## InCrTeO6 (P-31c)
r²SCAN+U results
rms displacement at 298 K (In, c): 0.059 Å
rms displacement at 298 K (In, perpendicular to c): 0.062 Å
rms displacement at 298 K (Cr, c): 0.065 Å
rms displacement at 298 K (Cr, perpendicular to c): 0.052 Å
rms displacement at 298 K (Te, c): 0.056 Å
rms displacement at 298 K (Te, perpendicular to c): 0.048 Å

## SrAsF5 (Pbcm)
r2SCAN results
rms displacement at 298 K (F, a): 0.153 Å
rms displacement at 298 K (F, b): 0.158 Å
rms displacement at 298 K (F, c): 0.147 Å

## Ag2NiPdO4 (P2/m)
r²SCAN+U results
rms displacement at 298 K (Pd, a): 0.061 Å
rms displacement at 298 K (Pd, b): 0.058 Å
rms displacement at 298 K (Pd, c): 0.083 Å
rms displacement at 298 K (O, a): 0.079 Å
rms displacement at 298 K (O, b): 0.078 Å
rms displacement at 298 K (O, c): 0.093 Å

## Sr3AgBiO6 (R-3c)
r2SCAN results
rms displacement at 298 K (O, c): 0.099 Å
rms displacement at 298 K (O, perpendicular to c): 0.104 Å

## K2LaBiTe4 (P2/m)
r²SCAN+rVV10 results
rms displacement at 298 K (Bi, a): 0.120 Å
rms displacement at 298 K (Bi, b): 0.123 Å
rms displacement at 298 K (Bi, c): 0.133 Å
rms displacement at 298 K (Te, a): 0.116 Å
rms displacement at 298 K (Te, b): 0.111 Å
rms displacement at 298 K (Te, c): 0.116 Å

## CaGeSiO5 (C2/c)
r2SCAN results
rms displacement at 298 K (Si, a): 0.056 Å
rms displacement at 298 K (Si, b): 0.054 Å
rms displacement at 298 K (Si, c): 0.059 Å
rms displacement at 298 K (O, a): 0.075 Å
rms displacement at 298 K (O, b): 0.069 Å
rms displacement at 298 K (O, c): 0.076 Å

## CaZnFe(AsO4)2(O2) (P-1)
r²SCAN+U results
rms displacement at 298 K (O, a): 0.097 Å
rms displacement at 298 K (O, b): 0.097 Å
rms displacement at 298 K (O, c): 0.100 Å

## MgMnP4O12 (C2/c)
r²SCAN+U results
rms displacement at 298 K (Mg, a): 0.085 Å
rms displacement at 298 K (Mg, b): 0.079 Å
rms displacement at 298 K (Mg, c): 0.086 Å
rms displacement at 298 K (Mn, a): 0.084 Å
rms displacement at 298 K (Mn, b): 0.086 Å
rms displacement at 298 K (Mn, c): 0.079 Å

## HoPS4 (holmium thiophosphate) (I41/acd)
r2SCAN results
rms displacement at 298 K (Ho, c): 0.091 Å
rms displacement at 298 K (Ho, perpendicular to c): 0.101 Å
rms displacement at 298 K (P, c): 0.084 Å
rms displacement at 298 K (P, perpendicular to c): 0.094 Å
rms displacement at 298 K (S, c): 0.106 Å
rms displacement at 298 K (S, perpendicular to c): 0.112 Å

## SrMn6O11 (Cmc21)
r²SCAN+U results
rms displacement at 298 K (O, a): 0.078 Å
rms displacement at 298 K (O, b): 0.078 Å
rms displacement at 298 K (O, c): 0.074 Å

## Zr5Pb3O (P63/mcm)
r2SCAN results
rms displacement at 298 K (Zr, c): 0.087 Å
rms displacement at 298 K (Zr, perpendicular to c): 0.077 Å
rms displacement at 298 K (Pb, c): 0.081 Å
rms displacement at 298 K (Pb, perpendicular to c): 0.070 Å
rms displacement at 298 K (O, c): 0.097 Å
rms displacement at 298 K (O, perpendicular to c): 0.110 Å

## SrB2O4 (strontium metaborate) (P21/c)
r2SCAN results
rms displacement at 298 K (O, a): 0.074 Å
rms displacement at 298 K (O, b): 0.069 Å
rms displacement at 298 K (O, c): 0.068 Å

## Ba2HfVO6 (I4/mmm)
r²SCAN+U results
rms displacement at 298 K (Ba, c): 0.072 Å
rms displacement at 298 K (Ba, perpendicular to c): 0.071 Å
rms displacement at 298 K (Hf, c): 0.058 Å
rms displacement at 298 K (Hf, perpendicular to c): 0.053 Å
rms displacement at 298 K (V, c): 0.057 Å
rms displacement at 298 K (V, perpendicular to c): 0.060 Å

## Sr5Ga2N4 (Cmce)
r2SCAN results
rms displacement at 298 K (N, a): 0.100 Å
rms displacement at 298 K (N, b): 0.086 Å
rms displacement at 298 K (N, c): 0.092 Å

## SrGe2P2 (R-3m)
r²SCAN+rVV10 results
rms displacement at 298 K (Sr, c): 0.101 Å
rms displacement at 298 K (Sr, perpendicular to c): 0.085 Å
rms displacement at 298 K (Ge, c): 0.094 Å
rms displacement at 298 K (Ge, perpendicular to c): 0.096 Å
rms displacement at 298 K (P, c): 0.093 Å
rms displacement at 298 K (P, perpendicular to c): 0.083 Å

## Zn2Mn(PO4)2 (P21/c)
r²SCAN+U results
rms displacement at 298 K (P, a): 0.075 Å
rms displacement at 298 K (P, b): 0.080 Å
rms displacement at 298 K (P, c): 0.085 Å
rms displacement at 298 K (O, a): 0.106 Å
rms displacement at 298 K (O, b): 0.102 Å
rms displacement at 298 K (O, c): 0.108 Å

## Na2TcBr6 (P21/c)
r²SCAN+rVV10 results
rms displacement at 298 K (Br, a): 0.159 Å
rms displacement at 298 K (Br, b): 0.148 Å
rms displacement at 298 K (Br, c): 0.151 Å

## CaW2O6 (C2/m)
r²SCAN+U results
rms displacement at 298 K (O, a): 0.087 Å
rms displacement at 298 K (O, b): 0.088 Å
rms displacement at 298 K (O, c): 0.092 Å

## RbNa(NH2)2 (Pnma)
r²SCAN+rVV10 results
rms displacement at 298 K (Rb, a): 0.155 Å
rms displacement at 298 K (Rb, b): 0.153 Å
rms displacement at 298 K (Rb, c): 0.168 Å
rms displacement at 298 K (Na, a): 0.150 Å
rms displacement at 298 K (Na, b): 0.147 Å
rms displacement at 298 K (Na, c): 0.136 Å

## Ga2AlTe3 (C2/m)
r²SCAN+rVV10 results
rms displacement at 298 K (Ga, a): 0.139 Å
rms displacement at 298 K (Ga, b): 0.121 Å
rms displacement at 298 K (Ga, c): 0.132 Å
rms displacement at 298 K (Al, a): 0.128 Å
rms displacement at 298 K (Al, b): 0.118 Å
rms displacement at 298 K (Al, c): 0.126 Å

## Cu4TiSe4 (I-42m)
r2SCAN results
rms displacement at 298 K (Cu, c): 0.117 Å
rms displacement at 298 K (Cu, perpendicular to c): 0.119 Å
rms displacement at 298 K (Ti, c): 0.078 Å
rms displacement at 298 K (Ti, perpendicular to c): 0.076 Å
rms displacement at 298 K (Se, c): 0.097 Å
rms displacement at 298 K (Se, perpendicular to c): 0.095 Å

## K2LiCoH6 (P-3m1)
r2SCAN results
rms displacement at 298 K (K, c): 0.172 Å
rms displacement at 298 K (K, perpendicular to c): 0.135 Å
rms displacement at 298 K (Li, c): 0.123 Å
rms displacement at 298 K (Li, perpendicular to c): 0.145 Å
rms displacement at 298 K (Co, c): 0.113 Å
rms displacement at 298 K (Co, perpendicular to c): 0.112 Å

## SmAsO4 (I41/amd)
r2SCAN results
rms displacement at 298 K (Sm, c): 0.058 Å
rms displacement at 298 K (Sm, perpendicular to c): 0.071 Å
rms displacement at 298 K (As, c): 0.055 Å
rms displacement at 298 K (As, perpendicular to c): 0.070 Å
rms displacement at 298 K (O, c): 0.078 Å
rms displacement at 298 K (O, perpendicular to c): 0.101 Å

## α-lithium metagallate
r2SCAN results
rms displacement at 298 K (Li, c): 0.104 Å
rms displacement at 298 K (Li, perpendicular to c): 0.126 Å
rms displacement at 298 K (Ga, c): 0.071 Å
rms displacement at 298 K (Ga, perpendicular to c): 0.055 Å
rms displacement at 298 K (O, c): 0.071 Å
rms displacement at 298 K (O, perpendicular to c): 0.066 Å

## BaLa2PdO5 (P4/mbm)
r2SCAN results
rms displacement at 298 K (Ba, c): 0.101 Å
rms displacement at 298 K (Ba, perpendicular to c): 0.103 Å
rms displacement at 298 K (La, c): 0.075 Å
rms displacement at 298 K (La, perpendicular to c): 0.068 Å
rms displacement at 298 K (Pd, c): 0.057 Å
rms displacement at 298 K (Pd, perpendicular to c): 0.068 Å

## IrSbS (Pca21)
r2SCAN results
rms displacement at 298 K (Ir, a): 0.053 Å
rms displacement at 298 K (Ir, b): 0.051 Å
rms displacement at 298 K (Ir, c): 0.054 Å
rms displacement at 298 K (Sb, a): 0.056 Å
rms displacement at 298 K (Sb, b): 0.057 Å
rms displacement at 298 K (Sb, c): 0.056 Å

## Sr2SnO2Se2 (C2/m)
r2SCAN results
rms displacement at 298 K (O, a): 0.080 Å
rms displacement at 298 K (O, b): 0.099 Å
rms displacement at 298 K (O, c): 0.102 Å
rms displacement at 298 K (Se, a): 0.105 Å
rms displacement at 298 K (Se, b): 0.101 Å
rms displacement at 298 K (Se, c): 0.093 Å

## K2Mg(SO4)2·6H2O (P21/c)
r2SCAN results
rms displacement at 298 K (H, a): 0.183 Å
rms displacement at 298 K (H, b): 0.188 Å
rms displacement at 298 K (H, c): 0.181 Å
rms displacement at 298 K (S, a): 0.126 Å
rms displacement at 298 K (S, b): 0.131 Å
rms displacement at 298 K (S, c): 0.118 Å

## Sr4GeN4 (P21/c)
r2SCAN results
rms displacement at 298 K (Sr, a): 0.096 Å
rms displacement at 298 K (Sr, b): 0.090 Å
rms displacement at 298 K (Sr, c): 0.095 Å
rms displacement at 298 K (Ge, a): 0.069 Å
rms displacement at 298 K (Ge, b): 0.076 Å
rms displacement at 298 K (Ge, c): 0.076 Å

## CuGa2AsSe2 (I-4m2)
r2SCAN results
rms displacement at 298 K (Se, c): 0.091 Å
rms displacement at 298 K (Se, perpendicular to c): 0.093 Å

## Ag2Ta4O11 (R-3c)
r2SCAN results
rms displacement at 298 K (Ag, c): 0.143 Å
rms displacement at 298 K (Ag, perpendicular to c): 0.140 Å
rms displacement at 298 K (Ta, c): 0.066 Å
rms displacement at 298 K (Ta, perpendicular to c): 0.070 Å
rms displacement at 298 K (O, c): 0.085 Å
rms displacement at 298 K (O, perpendicular to c): 0.088 Å

## Ti6O (P-31c)
r2SCAN results
rms displacement at 298 K (Ti, c): 0.068 Å
rms displacement at 298 K (Ti, perpendicular to c): 0.074 Å
rms displacement at 298 K (O, c): 0.065 Å
rms displacement at 298 K (O, perpendicular to c): 0.072 Å